First-principles data

VPt3Zn2 (P4/mmm) was studied in DFT-PBEsol, where its lowest optical-branch frequency at the BZ center (negative for an imaginary mode) equals 56.87 cm^-1.
Ni3In4 (C2/m) was studied in MACE-MPA-0 (machine-learned potential), where its lowest optical-branch frequency at the BZ center (negative for an imaginary mode) equals 65.45 cm^-1.
Within PET-MAD-S 1.6 (machine-learned potential), Sc2TiZn3 (P4/mmm) is found to have a lowest optical-branch frequency at the BZ center (negative for an imaginary mode) of 105.1 cm^-1.
Within PET-OMat-S (machine-learned potential), IrCo4 (I4/m) is found to have a lowest optical-branch frequency at the BZ center (negative for an imaginary mode) of 148.8 cm^-1.
Within DFT-PBEsol, VPd2NiGe2 (P21/m) is found to have a lowest optical-branch frequency at the BZ center (negative for an imaginary mode) of 92.94 cm^-1.
Co2Ni3 (R-3m) was studied in DFT-PBEsol, where its lowest optical-branch frequency at the BZ center (negative for an imaginary mode) equals 96.38 cm^-1.
Within DFT-PBEsol, MgHgS2 (Pna2_1) is found to have a lowest optical-branch frequency at the BZ center (negative for an imaginary mode) of 27.65 cm^-1.
Within DFT-PBEsol, TiRuCoAl (F-43m) is found to have a lowest optical-branch frequency at the BZ center (negative for an imaginary mode) of 248.0 cm^-1.
Within PET-MAD-S 1.6 (machine-learned potential), RaGaAs (P3m1) is found to have a lowest optical-branch frequency at the BZ center (negative for an imaginary mode) of 78.80 cm^-1.
Ge5SSe3Te (R3m) was studied in PET-OMat-S (machine-learned potential), where its lowest optical-branch frequency at the BZ center (negative for an imaginary mode) equals 33.33 cm^-1.
Ti2NbAl3 (P-3m1) was studied in DFT-PBEsol, where its lowest optical-branch frequency at the BZ center (negative for an imaginary mode) equals 97.44 cm^-1.
Within rVV10, Hf2Pt2S3Se5 (Cm) is found to have a lowest optical-branch frequency at the BZ center (negative for an imaginary mode) of 54.10 cm^-1.
Al5P2Sb3 (I-4m2) was studied in DFT-PBEsol, where its lowest optical-branch frequency at the BZ center (negative for an imaginary mode) equals 52.44 cm^-1.
ZrTi4Ir (C2/m) was studied in DFT-PBEsol, where its lowest optical-branch frequency at the BZ center (negative for an imaginary mode) equals 123.3 cm^-1.
Within DFT-r2SCAN, Ba2HgAsBi (Cmc2_1) is found to have a lowest optical-branch frequency at the BZ center (negative for an imaginary mode) of 33.07 cm^-1.
Within DFT-PBEsol, Co4PtNi (Pmm2) is found to have a lowest optical-branch frequency at the BZ center (negative for an imaginary mode) of 89.90 cm^-1.
Within DFT-PBEsol, Hf2CuIn (I4/mmm) is found to have a lowest optical-branch frequency at the BZ center (negative for an imaginary mode) of 89.65 cm^-1.
CaMg3Cu3 (P63/m) was studied in SevenNet-0 (machine-learned potential), where its lowest optical-branch frequency at the BZ center (negative for an imaginary mode) equals 35.79 cm^-1.
Within PET-MAD-S 1.6 (machine-learned potential), Mg3Sc4Al (P4/mmm) is found to have a lowest optical-branch frequency at the BZ center (negative for an imaginary mode) of 108.7 cm^-1.
Within DFT-PBEsol, In3Se4 (C2/m) is found to have a lowest optical-branch frequency at the BZ center (negative for an imaginary mode) of 50.09 cm^-1.
Within MACE-MPA-0 (machine-learned potential), Y2Fe3Al (P6_3/mmc) is found to have a lowest optical-branch frequency at the BZ center (negative for an imaginary mode) of 77.14 cm^-1.
Within PET-OMAD-S (machine-learned potential), TaNbW2 (P4/mmm) is found to have a lowest optical-branch frequency at the BZ center (negative for an imaginary mode) of 111.1 cm^-1.
Within PET-MAD-S 1.6 (machine-learned potential), Hf3RhAu2Al3 (P-62m) is found to have a lowest optical-branch frequency at the BZ center (negative for an imaginary mode) of 101.8 cm^-1.
NiAlP (F-43m) was studied in MACE-MPA-0 (machine-learned potential), where its lowest optical-branch frequency at the BZ center (negative for an imaginary mode) equals 221.7 cm^-1.